When the Co_Zn defect in zinc oxide (charge state +1, 4 unpaired electrons, free-carrier scattering neglected, defect concentration 1 × 10²⁰ cm⁻³) is calculated with HSE06 (partly with r²SCAN force constants) + T-matrix and Boltzmann transport (remark: the same calculation in r2SCAN missed its lab check on dopants that give free carriers; the defect's scattering is probably a little low; leaves out scattering by the defect's spin or reorientation; the change in the bonds probably reaches beyond the atoms calculated), the mode-averaged phonon-defect scattering rate at 1.5 THz with only the interatomic force constants (IFCs) perturbed is 0.41 ns⁻¹, the mode-averaged phonon-defect scattering rate at 2 THz with only the interatomic force constants (IFCs) perturbed is 1.3 ns⁻¹, the mode-averaged phonon-defect scattering rate at 3 THz with only the interatomic force constants (IFCs) perturbed is 20 ns⁻¹ and the mode-averaged phonon-defect scattering rate at 4 THz with only the interatomic force constants (IFCs) perturbed is 21 ns⁻¹.

We ran r²SCAN + T-matrix and Boltzmann transport on the As_O defect in monoclinic hafnium oxide [P2₁/c] (1×10²⁰ cm⁻³ defects of net charge +5, arsenic displaced on relaxation to a quasi-interstitial position by the empty threefold oxygen site, scattering by free electrons and holes omitted) (remark: this method missed its lab check on dopants that give free carriers; the defect's scattering is probably a little low; the host's anharmonic force constants fit less well than usual) and found that its mode-averaged phonon-defect scattering rate at 1.5 THz with only the interatomic force constants (IFCs) perturbed is 19 ns⁻¹, its mode-averaged phonon-defect scattering rate at 2 THz with only the interatomic force constants (IFCs) perturbed is 120 ns⁻¹, its mode-averaged phonon-defect scattering rate at 3 THz with only the interatomic force constants (IFCs) perturbed is 140 ns⁻¹, its mode-averaged phonon-defect scattering rate at 4 THz with only the interatomic force constants (IFCs) perturbed is 160 ns⁻¹, its mode-averaged phonon-defect scattering rate at 6 THz with only the interatomic force constants (IFCs) perturbed is 190 ns⁻¹ and its mode-averaged phonon-defect scattering rate at 8 THz with only the interatomic force constants (IFCs) perturbed is 190 ns⁻¹.

When interstitial Cr in zinc-blende GaAs [F-43m] (charge +1, 5 unpaired electrons, no free-carrier scattering, 1e20 defects/cm³) is calculated with r²SCAN + T-matrix and Boltzmann transport (remark: this method missed its lab check on dopants that give free carriers; the defect's scattering is probably a little low; leaves out scattering by the defect's spin or reorientation), the mode-averaged phonon-defect scattering rate at 0.5 THz with only the interatomic force constants (IFCs) perturbed is 0.023 ns⁻¹, the mode-averaged phonon-defect scattering rate at 1 THz with only the interatomic force constants (IFCs) perturbed is 0.46 ns⁻¹, the mode-averaged phonon-defect scattering rate at 1.5 THz with only the interatomic force constants (IFCs) perturbed is 4.3 ns⁻¹, the mode-averaged phonon-defect scattering rate at 2 THz with only the interatomic force constants (IFCs) perturbed is 40 ns⁻¹, the mode-averaged phonon-defect scattering rate at 3 THz with only the interatomic force constants (IFCs) perturbed is 27 ns⁻¹ and the mode-averaged phonon-defect scattering rate at 4 THz with only the interatomic force constants (IFCs) perturbed is 27 ns⁻¹.

We ran HSE06 (partly with r²SCAN force constants) + T-matrix and Boltzmann transport on Gd on Ga's site in ZnInGaO4 [R3m] (ordered model, neutral, 1e20 defects/cm³) (remark: the same calculation in r2SCAN missed its lab check; the real, disordered material conducts heat much less well) and found that its mode-averaged phonon-defect scattering rate at 0.5 THz with only the interatomic force constants (IFCs) perturbed is 0.0044 ns⁻¹, its mode-averaged phonon-defect scattering rate at 1 THz with only the interatomic force constants (IFCs) perturbed is 0.075 ns⁻¹, its mode-averaged phonon-defect scattering rate at 1.5 THz with only the interatomic force constants (IFCs) perturbed is 0.47 ns⁻¹, its mode-averaged phonon-defect scattering rate at 2 THz with only the interatomic force constants (IFCs) perturbed is 3.4 ns⁻¹, its mode-averaged phonon-defect scattering rate at 3 THz with only the interatomic force constants (IFCs) perturbed is 37 ns⁻¹ and its mode-averaged phonon-defect scattering rate at 4 THz with only the interatomic force constants (IFCs) perturbed is 36 ns⁻¹.

We ran PBEsol (partly with r²SCAN force constants) + T-matrix and Boltzmann transport on Mn on Ga's site in beta-Ga2O3 [C2/m] (octahedral Ga site, neutral, 4 unpaired electrons, 1e20 defects/cm³) (remark: the same calculation in r2SCAN missed its lab check; leaves out scattering by the defect's spin or reorientation; the longest shear waves are probably too slow) and found that its mode-averaged phonon-defect scattering rate at 1 THz with only the interatomic force constants (IFCs) perturbed is 0.29 ns⁻¹.

When the Mgᵢ defect in argutite (germanium dioxide) (charge state +2, free-carrier scattering neglected, defect concentration 1 × 10²⁰ cm⁻³) is calculated with HSE06 (partly with r²SCAN force constants) + T-matrix and Boltzmann transport (remark: the same calculation in r2SCAN missed its lab check on dopants that give free carriers; the defect's scattering is probably a little low), the mode-averaged phonon-defect scattering rate at 1.5 THz with only the interatomic force constants (IFCs) perturbed is 3.8 ns⁻¹, the mode-averaged phonon-defect scattering rate at 2 THz with only the interatomic force constants (IFCs) perturbed is 14 ns⁻¹, the mode-averaged phonon-defect scattering rate at 3 THz with only the interatomic force constants (IFCs) perturbed is 92 ns⁻¹, the mode-averaged phonon-defect scattering rate at 4 THz with only the interatomic force constants (IFCs) perturbed is 230 ns⁻¹, the mode-averaged phonon-defect scattering rate at 6 THz with only the interatomic force constants (IFCs) perturbed is 140 ns⁻¹ and the mode-averaged phonon-defect scattering rate at 8 THz with only the interatomic force constants (IFCs) perturbed is 130 ns⁻¹.

We ran HSE06 (partly with r²SCAN force constants) + T-matrix and Boltzmann transport on C on Be's site in wurtzite BeO [P63mc] (charge -2, C relaxed off the site, like an interstitial beside a vacancy, no free-carrier scattering, 1e20 defects/cm³) (remark: the same calculation in r2SCAN missed its lab check on dopants that give free carriers; the defect's scattering is probably a little low) and found that its mode-averaged phonon-defect scattering rate at 3 THz with only the interatomic force constants (IFCs) perturbed is 5.1 ns⁻¹, its mode-averaged phonon-defect scattering rate at 4 THz with only the interatomic force constants (IFCs) perturbed is 27 ns⁻¹, its mode-averaged phonon-defect scattering rate at 6 THz with only the interatomic force constants (IFCs) perturbed is 240 ns⁻¹, its mode-averaged phonon-defect scattering rate at 8 THz with only the interatomic force constants (IFCs) perturbed is 220 ns⁻¹, its mode-averaged phonon-defect scattering rate at 12 THz with only the interatomic force constants (IFCs) perturbed is 200 ns⁻¹ and its mode-averaged phonon-defect scattering rate at 16 THz with only the interatomic force constants (IFCs) perturbed is 200 ns⁻¹.

When the Cᵢ defect in indium phosphide (neutral defect with 2 unpaired electrons, concentration 1 × 10²⁰ cm⁻³) is calculated with r²SCAN + T-matrix and Boltzmann transport (remark: this method missed its lab check; leaves out scattering by the defect's spin or reorientation; rough, as an atom is too loosely held to be harmonic), the mode-averaged phonon-defect scattering rate at 0.5 THz with only the interatomic force constants (IFCs) perturbed is 0.11 ns⁻¹, the mode-averaged phonon-defect scattering rate at 1 THz with only the interatomic force constants (IFCs) perturbed is 3.5 ns⁻¹, the mode-averaged phonon-defect scattering rate at 1.5 THz with only the interatomic force constants (IFCs) perturbed is 56 ns⁻¹, the mode-averaged phonon-defect scattering rate at 2 THz with only the interatomic force constants (IFCs) perturbed is 45 ns⁻¹ and the mode-averaged phonon-defect scattering rate at 3 THz with only the interatomic force constants (IFCs) perturbed is 46 ns⁻¹.

When Cd on C's site in 4H-SiC [P63mc] (4H polytype, hexagonal (h) C site, neutral, 2 unpaired electrons, 1e20 defects/cm³) is calculated with PBEsol (partly with r²SCAN force constants) + T-matrix and Boltzmann transport (remark: the same calculation in r2SCAN missed its lab check; leaves out scattering by the defect's spin or reorientation; from a small supercell, whose images affect the defect strongly), the mode-averaged phonon-defect scattering rate at 2 THz with only the interatomic force constants (IFCs) perturbed is 0.88 ns⁻¹, the mode-averaged phonon-defect scattering rate at 3 THz with only the interatomic force constants (IFCs) perturbed is 6.0 ns⁻¹, the mode-averaged phonon-defect scattering rate at 4 THz with only the interatomic force constants (IFCs) perturbed is 77 ns⁻¹, the mode-averaged phonon-defect scattering rate at 6 THz with only the interatomic force constants (IFCs) perturbed is 170 ns⁻¹, the mode-averaged phonon-defect scattering rate at 8 THz with only the interatomic force constants (IFCs) perturbed is 180 ns⁻¹ and the mode-averaged phonon-defect scattering rate at 12 THz with only the interatomic force constants (IFCs) perturbed is 160 ns⁻¹.

When the Mgᵢ defect in indium arsenide (charge state +2, free-carrier scattering neglected, defect concentration 1 × 10²⁰ cm⁻³) is calculated with r²SCAN + T-matrix and Boltzmann transport (remark: this method missed its lab check on dopants that give free carriers; the defect's scattering is probably a little low; the host's gap nearly or wholly closes in this functional), the mode-averaged phonon-defect scattering rate at 0.5 THz with only the interatomic force constants (IFCs) perturbed is 0.033 ns⁻¹, the mode-averaged phonon-defect scattering rate at 1 THz with only the interatomic force constants (IFCs) perturbed is 1.5 ns⁻¹, the mode-averaged phonon-defect scattering rate at 1.5 THz with only the interatomic force constants (IFCs) perturbed is 37 ns⁻¹ and the mode-averaged phonon-defect scattering rate at 2 THz with only the interatomic force constants (IFCs) perturbed is 77 ns⁻¹.

When W on B's site in zinc-blende BP [F-43m] (neutral, 1 unpaired electron, 1e20 defects/cm³) is calculated with HSE06 (partly with r²SCAN force constants) + T-matrix and Boltzmann transport (remark: the same calculation in r2SCAN missed its lab check; leaves out scattering by the defect's spin or reorientation; rough, as its electronic state depends on the k-points; the force constants are rough), the mode-averaged phonon-defect scattering rate at 1.5 THz with only the interatomic force constants (IFCs) perturbed is 0.22 ns⁻¹, the mode-averaged phonon-defect scattering rate at 2 THz with only the interatomic force constants (IFCs) perturbed is 0.70 ns⁻¹, the mode-averaged phonon-defect scattering rate at 3 THz with only the interatomic force constants (IFCs) perturbed is 3.6 ns⁻¹, the mode-averaged phonon-defect scattering rate at 4 THz with only the interatomic force constants (IFCs) perturbed is 12 ns⁻¹, the mode-averaged phonon-defect scattering rate at 6 THz with only the interatomic force constants (IFCs) perturbed is 150 ns⁻¹ and the mode-averaged phonon-defect scattering rate at 8 THz with only the interatomic force constants (IFCs) perturbed is 190 ns⁻¹.